{"formula": "amorphous In-Ga-Zn oxide (In:Ga:Zn = 1:4:1)", "case": "O atom (bonded to 1 In, 2 Ga and 1 Zn; 3.81 Å from the defect) at an O vacancy (charge 0; the missing O was bonded to 3 Ga; nearest metals Ga at 2.2 Å, Ga at 2.3 Å, Ga at 2.3 Å, Zn at 2.8 Å and Ga at 3.1 Å)", "xc": "LAK on r²SCAN geometries", "remark": "such values missed their lab check; a learned potential made the glass; includes a lasting rearrangement of the glass", "¹⁷O C_Q [MHz]": -2.22}
{"formula": "a-Ga-Zn-O (cation ratio Ga:Zn = 1:1)", "case": "O atom (bonded to 1 Ga and 2 Zn at 1.79 to 1.89 Å), defect-free, quenched sample 8", "xc": "LAK on r²SCAN geometries", "remark": "such values missed their lab check; a learned potential made the glass", "¹⁷O C_Q [MHz]": 4.02}
{"formula": "amorphous In-Ga-Zn oxide (In:Ga:Zn = 2:3:1)", "case": "O atom (bonded to 1 In and 2 Ga; 2.96 Å from the defect) at an O vacancy holding two H (charge +2; as one H on metal and a hydroxyl; the missing O was bonded to 1 In and 2 Ga; nearest metals Ga at 1.9 Å, In at 1.9 Å, Ga at 3.1 Å, Ga at 3.2 Å and Ga at 3.6 Å)", "xc": "HSE06 on r²SCAN geometries", "remark": "such values missed their lab check; a learned potential made the glass; includes a lasting rearrangement of the glass", "¹⁷O C_Q [MHz]": 5.88}
{"formula": "a-In-Ga-O (cation ratio In:Ga = 1:5)", "case": "O atom (bonded to 1 In and 2 Ga at 1.81 to 2.13 Å), defect-free, quenched sample 4", "xc": "r²SCAN with semicore states", "remark": "such values missed their lab check; a learned potential made the glass", "¹⁷O C_Q [MHz]": 4.75}